Simulation summary

compound, space group, system, method, E_f [eV]
ordered Sc3.5Ga1.5N, "Cmmm, No. 65", "neutral Sc-site vacancy (site 1 of 4), relative to the pure elements, supercell of 24 atoms", PET-OMat-S (machine-learned potential), 2.37